Simulation summary

Task: estimate the r²SCAN+D4 result for the (40-1) monoclinic VSCl surface [C2/m].
Answer: E_surf 0.24 J/m2

Task: estimate the DFT-HSE06 result for tetragonal ZnAg2GeTe4 [I-4].
Answer: theoretical smallest valence-to-conduction band separation at the same k-point 0.90 eV and theoretical band-gap energy (incl. SOC) 0.68 eV

Task: estimate the DFT-HSE06 result for La8Ti8NbSb7O48 [P312].
Answer: theoretical electronic band gap 4.75 eV

Task: estimate the DFT-r2SCAN result for a neutral Ag vacancy in AgHgGaS3 [Cm] (Ag-rich).
Answer: E_f 0.69 eV

Q: What does DD-r²SCANH with spin-orbit coupling give for monoclinic UCaBa2O6 [P21/c]?
A: The excess of the smallest direct bandgap over the fundamental bandgap at the DD-r2SCANH level is 0.00 eV.

Task: estimate the r²SCAN+rVV10 result for tetragonal Hg7Ag2Cs3 [I4/mmm].
Answer: formation energy per atom -0.11 eV per atom

Task: estimate the DFT-r2SCAN result for the (10-12) hexagonal Fe2Mn3Si3 surface [P63/mcm] (slab: large).
Answer: r²SCAN adsorption energy of O -1.002 eV

Task: estimate the r²SCANh result for monoclinic MnHg17Mg18S36 [C2].
Answer: crystallographic density Dx 4.85 g cm⁻³ and decomposition energy ΔEd (compound minus competing phases) 32 meV per atom

Q: What does r²SCAN+rVV10 give for Li2CN2 [I4/mmm]?
A: The theoretical smallest valence-to-conduction band separation at the same k-point is 3.93 eV.

Task: estimate the DFT-r2SCAN result for LaMn2Si2 [I4/mmm].
Answer: crystallographic density Dx 5.48 g cm⁻³, decomposition energy ΔEd (compound minus competing phases) -79 meV per atom, E_coh per atom 4.58 eV per atom and N(EF) 0.58 per eV per atom

Task: estimate the DFT-r2SCAN result for orthorhombic Sn2Pt3 [Pnma].
Answer: formation energy per atom -0.44 eV per atom

Task: estimate the DFT-r2SCAN result for orthorhombic EuPr5 [Cmmm].
Answer: formation energy per atom 0.01 eV per atom

Task: estimate the DFT-PBEsol result for the (013) orthorhombic AlMgSi surface [Pnma].
Answer: E_surf 0.85 J/m2

Task: estimate the r²SCAN, against HSE06's band edges result for Li on Zn's site in Zn3BeO4 [I-42m].
Answer: depth ΔE of the deepest defect level from the closer of Ec and Ev 0.76 eV and EA − EV 0.76 eV

Q: What does r²SCAN+U give for monoclinic MnCa5O6 [C2/m]?
A: The decomposition energy ΔEd (compound minus competing phases) is 15 meV per atom.

Task: estimate the r²SCAN+rVV10 result for the (21-32) hexagonal Al5Ca surface [P6/mmm].
Answer: work function 4.00 eV